Calculations on the (10-10) surface plane of hexagonal Hf6Sb2As in P-62m, No. 189 (film 6.5 angstroms in thickness) with PET-OMat-S (machine-learned potential) yield a surface energy σ of 1.35 J/m².
With HSE06, we obtain for the (11-20) surface plane of rhombohedral Sc2SbS in R3m, No. 160 (film 3.7 angstroms in thickness) an average DOS within approximately ±0.2 eV of the Fermi level of 0.424 states/eV per atom.
With SevenNet-0 (machine-learned potential), we obtain for La4Zn8InGa3 in Fmm2 a volume of 21.1 Å3/atom.
Calculations on the (001) surface plane of orthorhombic Cu2InSn in Pmmn, No. 59 (film 7.1 angstroms in thickness) with PET-MAD-S 1.6 (machine-learned potential) yield a surface energy σ of 0.81 J/m².
With LDA, we obtain for the (100) surface plane of tetragonal Sn2SiGe3 in I-4m2, No. 119 (8.4 Å thick hydrogen-passivated film) (remark: doubtful: it includes the strain energy of another functional's geometry) an excess energy per unit surface area vs. the bulk and free H2 molecules of 0.298 J/m².
With mBEEF, we obtain for the (110) surface plane of monoclinic AgP3O8 in C2/m, No. 12 (film 12.3 angstroms in thickness) a conduction band minimum below the vacuum level of 3.85 eV.
Calculations on tetragonal VB in I41/amd, No. 141 with r2SCAN yield an average DOS within approximately ±0.4 eV of the Fermi level of 0.338 states/eV per atom.
With HSE06, we obtain for a Ga atom occupying an Al lattice site (GaAl) in rhombohedral CaAl2B2O7 in R32, No. 155 (substituted fraction x = 1/8) a substitution energy E_sub of 3.06 eV.
Calculations on tetragonal Zr2Sb in I4/mmm, No. 139 with PET-OMAD-S (machine-learned potential) yield a volume of 21.9 Å3/atom.
With HSE12s, we obtain for Sn substituting for Mg in MgScCu2 in Fm-3m (1 in 8) an average DOS within approximately ±0.4 eV of the Fermi level of 0.492 states/eV per atom.
Calculations on an In atom occupying a Si lattice site (InSi) in A15 Cr3Si (substituted fraction x = 1/8) with r2SCAN yield an average DOS within approximately ±0.4 eV of the Fermi level of 0.668 states/eV per atom.
Calculations on Sb substituting for Pb (site 3 of 3) in Pb4Hf3TiO12 in Pm (1 in 8) with BEEF-vdW (remark: doubtful: it includes the strain energy of another functional's geometry) yield a substitution energy E_sub of 1.76 eV.